Calculated properties

| Formula | Space group | System | Method | Remark | Result |
|---|---|---|---|---|---|
| B1 PbS | - | - | rVV10 | - | highest Gamma-point phonon wavenumber of the calculated cell 117.9 1/cm |
| ordered Li₃Sb₀.₅As₀.₅ | P6̄m2, #187 | (1,1) superlattice | DFT (r2SCAN) | - | highest Gamma-point phonon wavenumber of the calculated cell 463.0 1/cm |
| CaPd₂AsP₃ | Imm2, #44 | - | DFT (r2SCAN) | - | highest Gamma-point phonon wavenumber of the calculated cell 501.8 1/cm |
| BaTaNbF₆ | P312, #149 | - | hybrid DFT (HSE06) | - | highest Gamma-point phonon wavenumber of the calculated cell 510.3 1/cm; excess enthalpy over a mechanical mixture of P3̄1m BaTa₂F₆ and P3̄1m BaNb₂F₆ -4.785 meV per atom |
| CuC₂NH₂I | P1̄, #2 | - | HSE06+D3 | - | highest Gamma-point phonon wavenumber of the calculated cell 3202 1/cm |
| BaSiCl4F2 | I4/mmm | - | DFT (r2SCAN) | - | highest Gamma-point phonon wavenumber of the calculated cell 781.8 1/cm |
| ordered InAs₀.₇₅P₀.₂₅ | Cm, #8 | - | PET-MAD-S 1.6 (machine-learned potential) | - | highest Gamma-point phonon wavenumber of the calculated cell 296.2 1/cm |
| K₂CdBr₂Cl₂ | C2/m, #12 | - | hybrid DFT (HSE06) | - | highest Gamma-point phonon wavenumber of the calculated cell 232.4 1/cm |
| Na2SnCl5F | Cm | - | SevenNet-0 (machine-learned potential) | - | highest Gamma-point phonon wavenumber of the calculated cell 389.7 1/cm |
| Ca₃AuIn₂ | P4/mmm, #123 | - | PET-OMat-S (machine-learned potential) | doubtful: it relaxed to a cell whose proportions differ from the given one's by over 8% | highest Gamma-point phonon wavenumber of the calculated cell 192.5 1/cm |
| BiSb₃Se₂Te₄ | Pm, #6 | - | r²SCAN+D3(BJ) | - | highest Gamma-point phonon wavenumber of the calculated cell 179.2 1/cm; excess enthalpy over a mechanical mixture of R3̄m Sb₂SeTe₂ and R3̄m Bi₂SeTe₂ 1.875 meV per atom |
| NaAg₂AuS₂ | C2/m, #12 | - | hybrid DFT (HSE06) | - | highest Gamma-point phonon wavenumber of the calculated cell 346.7 1/cm |
| SrCaTi₂O₆ | Imm2, #44 | - | DFT (r2SCAN) | - | highest Gamma-point phonon wavenumber of the calculated cell 829.3 1/cm |
| CsRbV2N4 | F-43m | - | DFT (r2SCAN) | - | highest Gamma-point phonon wavenumber of the calculated cell 1061 1/cm |
| InGaSb2Se2 | Pm | - | PET-OMAD-S+D3(BJ) (machine-learned potential) | - | highest Gamma-point phonon wavenumber of the calculated cell 247.4 1/cm; excess enthalpy over a mechanical mixture of Pm InSbSe and Pm GaSbSe 7.593 meV per atom |
| Zr₂TeSe₆ | C2/m, #12 | - | MACE-MPA-0 (machine-learned potential) | - | highest Gamma-point phonon wavenumber of the calculated cell 225.6 1/cm |
| Sn₄SSe₂Te | Pmm2, #25 | - | DFT-PBEsol | - | highest Gamma-point phonon wavenumber of the calculated cell 179.3 1/cm |
| Ta₃Sn | Pm3̄n, #223 | - | PET-OMat-S (machine-learned potential) | - | highest Gamma-point phonon wavenumber of the calculated cell 197.4 1/cm |
| ordered Na₁.₇₅Li₀.₂₅O | P4̄3m, #215 | - | PBEsol+D3(BJ) | - | highest Gamma-point phonon wavenumber of the calculated cell 400.3 1/cm |
| Na2SnCl4F2 | C2/m | - | DFT-PBEsol | - | highest Gamma-point phonon wavenumber of the calculated cell 458.5 1/cm |
| Na2H6PtO6 | P-3 | - | HSE06+D3 | - | highest Gamma-point phonon wavenumber of the calculated cell 3653 1/cm |
| Mg₃Al | Fmmm, #69 | - | MACE-MPA-0 (machine-learned potential) | - | highest Gamma-point phonon wavenumber of the calculated cell 246.8 1/cm |
| LaAsO₄ | I4₁/amd, #141 | - | DFT (r2SCAN) | - | highest Gamma-point phonon wavenumber of the calculated cell 857.6 1/cm |
| Ag₂Ga₂GeO₆ | C2/m, #12 | - | hybrid DFT (HSE06) | - | highest Gamma-point phonon wavenumber of the calculated cell 678.5 1/cm |